[LAK on r2SCAN geometries] amorphous InGaZnO4, Zn atom (bonded to 5 O; 3.04 Å from the defect) at an O vacancy holding one H (charge +1; as H on metal; the missing O was bonded to 2 In and 1 Zn; nearest metals In at 2.1 Å, In at 2.1 Å, Zn at 2.3 Å, Ga at 2.9 Å and Zn at 3.1 Å) (remark: such values missed their lab check; a learned potential made the glass; the structure isn't a minimum in HSE06): QCC C_Q for Zn-67 = 22.4 MHz
[transition-state theory on r2SCAN+rVV10] α-cristobalite SiO2(101) with 4.9 single silanols per nm², etch step (*O)2SnF2 + HF(g) → (*O)SnF3···*OH (HF adding across the Sn-O back bond; once the site has reacted with 1 HF; Sn in place of the reacting Si atom; the site also has a dative bond to *OH), 1.63 nm² cell (remark: this method missed its lab check on barriers): log10(k/s⁻¹) for barrier crossing from the adsorbed state at 25 °C = 10.0, log10(k/s⁻¹) for barrier crossing from the adsorbed state at 250 °C = 11.1, log10(k/s⁻¹) for barrier crossing from the adsorbed state at 600 °C = 11.7
[RPBE + defect scattering theory] NiSi2 in Fm-3m, cubic, off-center C on the Ni site (remark: not checked against measurements; the real crystal may never be dilute in its defects): Δρ_0/c in the dilute limit = 35.1 μΩ cm per at.%
[ωB97M-V//ωB97X-D3(BJ)] reaction Ni(CO)2(PH3)(g) + e⁻ → Ni(CO)(PH3)⁺(g) + CO(g) + 2e⁻ (remark: not checked against measurements; unsure, as CCSD(T) disagrees; the double hybrid and the other functionals disagree): thermochemical threshold at 0 K = 7.77 eV